silicon (Fd-3m), ordered alloy with lead at a site fraction x = 1/16 on the silicon sublattice, neutral Si15Pb cell of symmetry F-43m, in shear on (111) along [11-2], other stresses relaxed; r²SCAN; true shear stress (at 21% shear strain) 6.74 GPa; true shear stress (at 24.5% shear strain) 7.12 GPa; true shear stress (at 28% shear strain) 7.49 GPa; true shear stress (at 31.5% shear strain) 7.62 GPa; true shear stress (at 35% shear strain) 7.49 GPa; true shear stress (at 38.5% shear strain) 7.36 GPa
aluminum nitride (P63mc), wurtzite structure, under a constant hydrostatic tension of 2 GPa, in shear on (0001) along [1-100], other stresses relaxed, stress and strain counted from the hydrostatic state; r²SCAN; true shear stress (at 1.4% shear strain) 1.73 GPa; true shear stress (at 3.5% shear strain) 4.28 GPa; true shear stress (at 7% shear strain) 8.35 GPa; true shear stress (at 10.5% shear strain) 12.0 GPa; true shear stress (at 14% shear strain) 15.2 GPa; true shear stress (at 17.5% shear strain) 17.9 GPa